Computed values

MnSi2 [P6_422, no. 181] was studied in PET-OMat-S (machine-learned potential), where its stiffness matrix element C44 equals 3.80 GPa, its Voigt-Reuss-Hill Poisson ratio ν_VRH equals 0.417, its polycrystalline P-wave velocity equals 6.694 km s⁻¹, its transverse sound velocity v_t of the polycrystalline aggregate equals 2.526 km s⁻¹ and its Debye temperature from elastic wave velocities equals 376.0 K.
In4P2AsSb [P-4m2, no. 115] was studied in PBEsol, where its stiffness matrix element C44 equals 33.88 GPa, its Voigt-Reuss-Hill Poisson ratio ν_VRH equals 0.301, its estimated Vickers hardness (empirical correlation) equals 3.916 GPa, its polycrystalline P-wave velocity equals 4.155 km s⁻¹, its transverse sound velocity v_t of the polycrystalline aggregate equals 2.217 km s⁻¹ and its Debye temperature from elastic wave velocities equals 242.1 K.
In the lab, HfO2 (phase not stated) shows a Poisson's ratio of 0.2. HfO2 [P4_2/nmc, no. 137] was studied in PBEsol, where its stiffness matrix element C44 equals 30.17 GPa and its Voigt-Reuss-Hill Poisson ratio ν_VRH equals 0.333.
Within LDA, In2Bi2Se5 [P-3m1, no. 164] is found to have a stiffness matrix element C44 of 28.50 GPa and a Voigt-Reuss-Hill Poisson ratio ν_VRH of 0.309.
Within PET-MAD-S 1.6 (machine-learned potential), BaScSe2F [P4/mmm, no. 123] is found to have a stiffness matrix element C44 of 33.30 GPa, a Voigt-Reuss-Hill Poisson ratio ν_VRH of 0.229, a polycrystalline P-wave velocity of 4.841 km s⁻¹, a transverse sound velocity v_t of the polycrystalline aggregate of 2.870 km s⁻¹ and a Debye temperature from elastic wave velocities of 327.7 K.
Within PET-OMAD-S (machine-learned potential), Na2CdS2 [P3m1] is found to have a stiffness matrix element C44 of 16.74 GPa, a Voigt-Reuss-Hill Poisson ratio ν_VRH of 0.292, a polycrystalline P-wave velocity of 4.011 km s⁻¹, a transverse sound velocity v_t of the polycrystalline aggregate of 2.175 km s⁻¹ and a Debye temperature from elastic wave velocities of 258.1 K.
Ca3SrTa2O9 [P6_3/m, no. 176] was studied in MACE-MPA-0 (machine-learned potential), where its stiffness matrix element C44 equals 35.99 GPa, its ω_max(Γ) of the simulation cell equals 785.9 cm^-1, its Voigt-Reuss-Hill Poisson ratio ν_VRH equals 0.302, its polycrystalline P-wave velocity equals 5.359 km s⁻¹, its transverse sound velocity v_t of the polycrystalline aggregate equals 2.852 km s⁻¹ and its Debye temperature from elastic wave velocities equals 382.7 K.
Within PET-MAD-S 1.6 (machine-learned potential), AuAlS2 [R-3m, no. 166] is found to have a stiffness matrix element C44 of 11.71 GPa and a Voigt-Reuss-Hill Poisson ratio ν_VRH of 0.336.
Within PET-OMat-S (machine-learned potential), Y2Sc3In2N7 [R3m] is found to have a stiffness matrix element C44 of 85.60 GPa, a Voigt-Reuss-Hill Poisson ratio ν_VRH of 0.252, a polycrystalline P-wave velocity of 7.164 km s⁻¹, a transverse sound velocity v_t of the polycrystalline aggregate of 4.127 km s⁻¹ and a Debye temperature from elastic wave velocities of 582.5 K.
HfZrNbN3 [P6_3mc, no. 186] was studied in PET-OMat-S (machine-learned potential), where its stiffness matrix element C44 equals 116.3 GPa, its Voigt-Reuss-Hill Poisson ratio ν_VRH equals 0.269, its polycrystalline P-wave velocity equals 6.839 km s⁻¹, its transverse sound velocity v_t of the polycrystalline aggregate equals 3.846 km s⁻¹ and its Debye temperature from elastic wave velocities equals 563.8 K.
Within HSE06, CaZrPd2 [P4/mmm, no. 123] is found to have a stiffness matrix element C44 of 23.18 GPa, a Voigt-Reuss-Hill Poisson ratio ν_VRH of 0.322, a polycrystalline P-wave velocity of 4.244 km s⁻¹, a transverse sound velocity v_t of the polycrystalline aggregate of 2.175 km s⁻¹ and a Debye temperature from elastic wave velocities of 263.7 K.
Within PET-OMat-S (machine-learned potential), SiWCN [P3m1, no. 156] is found to have a stiffness matrix element C44 of 77.65 GPa, a Voigt-Reuss-Hill Poisson ratio ν_VRH of 0.301, a polycrystalline P-wave velocity of 6.566 km s⁻¹, a transverse sound velocity v_t of the polycrystalline aggregate of 3.502 km s⁻¹ and a Debye temperature from elastic wave velocities of 522.7 K.